Simulation summary

| compound | space group | theory | result |
|---|---|---|---|
| Ag₂MnGeTe₄ | No. 121 | r2SCAN+rVV10 | Ag phonon band center 83 1/cm; Mn phonon band center 146 1/cm; Ge phonon band center 173 1/cm; Te phonon band center 106 1/cm |
| zinc-blende gallium(III) phosphide | No. 216 | r2SCAN | Ga phonon band center 181 1/cm; P phonon band center 322 1/cm |
| BaPtRuO₆ | No. 149 | r2SCAN | Ba phonon band center 86 1/cm; Pt phonon band center 183 1/cm; Ru phonon band center 248 1/cm; O phonon band center 421 1/cm |
| barium copper sulfide fluoride | No. 129 | r2SCAN | Ba phonon band center 105 1/cm; Cu phonon band center 81 1/cm; S phonon band center 209 1/cm; F phonon band center 242 1/cm |
| Y₅Ge₂O₁₂ | No. 12 | r2SCAN | Y phonon band center 180 1/cm; Ge phonon band center 241 1/cm; O phonon band center 423 1/cm |
| ZnSc₂Se₄ spinel | - | r2SCAN | Zn phonon band center 134 1/cm; Sc phonon band center 201 1/cm; Se phonon band center 144 1/cm |
| SrMgVF₆ | No. 163 | r2SCAN+U | Sr phonon band center 137 1/cm; Mg phonon band center 352 1/cm; V phonon band center 265 1/cm; F phonon band center 282 1/cm |
| Fe₄O₅ | No. 63 | r2SCAN+U | Fe phonon band center 216 1/cm; O phonon band center 407 1/cm |
| ferric selenate | No. 148 | r2SCAN+U | Fe phonon band center 239 1/cm; Se phonon band center 341 1/cm; O phonon band center 446 1/cm |
| HfSnSe₄ | No. 12 | r2SCAN+rVV10 | arithmetic mean of the phonon frequencies 130 1/cm; Debye temperature from the mean phonon frequency 249 K; width of the largest phonon bandgap 0 1/cm; zero-point energy 24.1 meV/atom; constant-volume specific heat capacity at 298 K 0.235 J/g·K |
| Pt₂SnSe₆ | No. 12 | r2SCAN+rVV10 | Pt phonon band center 148 1/cm; Sn phonon band center 137 1/cm; Se phonon band center 167 1/cm |
| K₆CdO₄ | No. 186 | r2SCAN | K phonon band center 134 1/cm; Cd phonon band center 128 1/cm; O phonon band center 267 1/cm |